{"formula": "LiMnUSe₄", "sg": "Imma, no. 74", "xc": "r2SCAN+rVV10", "E_form [eV atom⁻¹]": -1.22}
{"formula": "CsNaSeO₄", "sg": "P6₃, no. 173", "xc": "r2SCAN meta-GGA", "calculated band gap E_g [eV]": 4.67}
{"formula": "Mn2(BO3)F", "sg": "Pnma", "xc": "r2SCAN+U", "m_e*[010] [m_e]": 0.40, "electron effective mass along the c axis [m_e]": 0.50, "m_e* along a [m_e]": 0.53}
{"formula": "BaAlH₅", "sg": "Pna2₁, no. 33", "xc": "r2SCAN meta-GGA", "energy spacing of the two uppermost valence bands [eV]": 0.00}